Computed values

one Rh adatom at the A step of Ru(0001), the step with a square microfacet by transition-state theory on RPBE with PBEsol's prefactor (remark: the same calculation in r2SCAN+rVV10 missed its lab check on barriers; the prefactor is assumed, and may be tenfold off) -> rate constant k(25 °C) per path for descent of the step by the exchange mechanism 6.9 s⁻¹, rate constant k(100 °C) per path for descent of the step by the exchange mechanism 1500 s⁻¹, rate constant k(250 °C) per path for descent of the step by the exchange mechanism 740000 s⁻¹, rate constant k(400 °C) per path for descent of the step by the exchange mechanism 2.3e+07 s⁻¹
gaseous TeS2⁻, doublet, anion of: tellurium disulfide by ωB97X-D3(BJ) -> charge on the Te atom from Hirshfeld population analysis (HPA) 0.06 e, Hirshfeld (stockholder) charge of each S atom -0.53 e, Hirshfeld atomic spin population of tellurium 0.50, Hirshfeld spin population on each S atom 0.25
amorphous oxide with a metal composition of In:Ga:Zn = 3:1:1, O atom (neighbours Zn at 1.96 Å (which has 4 O), Zn at 2.01 Å (4 O), Zn at 2.03 Å (4 O), Zn at 2.05 Å (4 O)), pristine structure from quench run 4, 1 eV line broadening, absolute energy scale set by the measured peak of ZnO by r2SCAN with a full core hole (remark: such values missed their lab check; a learned potential made the glass) -> O K-edge absorption onset at a cross section of 0.25 Mb 532.35 eV, spectral centroid E_c of the oxygen K-edge absorption in the range 528 to 548 eV 538.33 eV, energy of the 1st of 2 peaks in the oxygen K-edge X-ray absorption spectrum 534.6 eV, position of the 2nd of 2 oxygen K-edge absorption peaks 545.1 eV
gaseous SeMeCl, name: chloro(methyl)selenium by ωB97M-V without VV10//ωB97X-D3(BJ) -> dipole moment 2.25 D
amorphous In-Ga-Zn oxide (In:Ga:Zn = 1:3:2), O atom (bonded to 2 Ga and 1 Zn; to 2 Ga without the defect; 3.32 Å from the defect) at an O vacancy (charge 0; the missing O was bonded to 1 In, 1 Ga and 1 Zn; nearest metals Zn at 1.5 Å, Ga at 1.6 Å, In at 2.5 Å, Ga at 3.1 Å and Ga at 3.1 Å) by r2SCAN meta-GGA (remark: not checked against measurements; a learned potential made the glass; with the core hole its sign may differ) -> O 1s binding energy shift without final-state effects, relative to the O average in the defect-free film -0.58 eV, O 1s BE shift (initial state only, same atom, defective minus pristine) -0.15 eV
CoSi2 (space group Fm-3m), Cu diffusion via vacancies, substitutional on the Si site, paired with V_Si by optB86b-vdW on r2SCAN geometries (remark: not checked against measurements; a structure wasn't relaxed in its final electronic state; activation energies built on it missed their lab check) -> E_m (3D) 1.31 eV, highest saddle-point energy for solute jumps, relative to the most stable solute–vacancy pair 1.31 eV
alpha-Al2O3 (space group R-3c), substitutional P impurity at the Al site, charge +1, spin 1/2, about C3 symmetry, nucleus: O with 3 Al at 1.81 to 1.94 Å, 2.23 Å from the atom with the most spin, mean of 3 alike by r2SCAN on HSE06 geometries (remark: this charge is never the stable one; in a test radical the isotropic part was over 25% off the all-electron value) -> isotropic part of the ¹⁷O hyperfine tensor -75.7 MHz, axial component of the ¹⁷O hyperfine tensor, (A∥ − A_iso)/2 -17.2 MHz
CH3N(C)CH2* fragmentation step giving CH3NC* + CH2* on an Cu(111) slab by harmonic transition-state theory on RPBE//rev-vdW-DF2 (remark: a stray imaginary mode, so a lower structure may lie near) -> log10 of the forward rate constant in s⁻¹ at 200 °C -0.1, log10 of the forward rate constant in s⁻¹ at 300 °C 2.3, log10 of the forward rate constant in s⁻¹ at 400 °C 4.0, common logarithm of the rate constant of the back reaction in s⁻¹ per site, at 300 °C and unit coverages -0.3
HfO2(-111) (monoclinic, hydroxylated, 2.3 terminal OH nm⁻² + 2.3 bridging OH nm⁻²), surface Hf atom (bonded to 7 O, and to Cl of the adsorbate; 1.8 Å below the adsorbate-free surface's top heavy atom) beside intact adsorbed ZrCl4, surface concentration Γ = 0.76 nm⁻² by PBEsol ΔSCF on r2SCAN+rVV10 geometries (remark: its lab check passed, but had no case like this; at best metastable, as a reacted form is lower; a bond of the surface opens; less sure for a transition metal in a compound) -> Hf 4f7/2 chemical shift referenced to the substrate's own Hf 4f7/2 line 0.10 eV
IrO2 (space group P42/mnm), W interstitial by r2SCAN meta-GGA (remark: not checked against measurements; it pushes an atom of Ir off its site) -> solution energy of W relative to bulk W 2.44 eV
gas-phase dissociation IrCp(CO)(SMe2) → IrCp(SMe2) + CO by r2SCAN-D4//ωB97X-D3(BJ) (remark: not checked against measurements; a ground state's spin is unsure) -> bond dissociation energy at 0 K 3.18 eV
unsupported (011) nanosheet comprising 8 cationic layers of orthorhombic Pca21-Hf0.5Zr0.5O2, adsorbate-free, polar axis c, Hf and Zr ordered in alternate layers, +/− faces defined by the as-cleaved polarization by r2SCAN+rVV10 (remark: not checked against measurements; the film left that phase as it relaxed, and what it became depends on the search) -> average bond distance in metal layer 1 counting from the positively polarised surface 2.110 angstrom, average bond distance in metal layer 2 counting from the positively polarised surface 2.136 angstrom, average bond distance in metal layer 3 counting from the positively polarised surface 2.116 angstrom, average bond distance in metal layer 4 counting from the positively polarised surface 2.124 angstrom, average bond distance in metal layer 5 counting from the positively polarised surface 2.124 angstrom, average bond distance in metal layer 6 counting from the positively polarised surface 2.116 angstrom
surface reaction CHNH(a) → CH(a) + NH(a) on ZrSi2(021) terminated by Si (cell with c < a < b) by harmonic transition-state theory on r2SCAN+rVV10//rev-vdW-DF2 (remark: the same calculation in rev-vdW-DF2 missed its lab check on barriers) -> log10 of the forward rate constant in s⁻¹ at 200 °C 4.4, log10 of the forward rate constant in s⁻¹ at 300 °C 5.9, log10 of the forward rate constant in s⁻¹ at 400 °C 6.9, common logarithm of the rate constant of the back reaction in s⁻¹ per site, at 300 °C and unit coverages -6.6
amorphous oxide with a metal composition of In:Ga:Zn = 1:3:6, Ga atom (with a share of the trapped electrons; neighbours O at 1.89, 1.95 and 2.02 Å; nearest metal Zn at 2.52 Å; 1.55 Å from the defect) at an O vacancy (charge 0; the missing O was bonded to 1 Ga and 3 Zn; nearest metals Zn at 1.5 Å, Ga at 1.5 Å, Zn at 2.0 Å, Zn at 2.3 Å and Zn at 3.4 Å) by r2SCAN meta-GGA (remark: such values missed their lab check; a learned potential made the glass) -> ⁷¹Ga quadrupolar coupling constant C_Q -18.0 MHz, asymmetry η_Q of the quadrupole coupling tensor 0.40
α-cristobalite SiO2(101) with 4.9 single silanols per nm², etch step (*O)3Si(CH3) + HCl(g) → (*O)2SiCl(CH3) + *OH (HCl breaking the Si-O back bond), 1.63 nm² cell by HSE06-D3(BJ)//r2SCAN+rVV10 with a ωB97M-V cluster correction (remark: r2SCAN+rVV10 missed its lab check on barriers) -> E_a (from the adsorbed state) 1.80 eV, transition-state energy relative to the separated reactants 1.35 eV, reverse activation energy 1.16 eV
reaction Rh(C2H4)2(acac)(g) + 2 (CH3)3CNH2(g) → Rh(s) + 2 CH2CNH(g) + 2 CH2CO(g) + 9/2 C2H6(g), acac: acetylacetonate by CCSD(T) with measured sublimation enthalpies -> enthalpy change of the reaction at 298 K 4.13 eV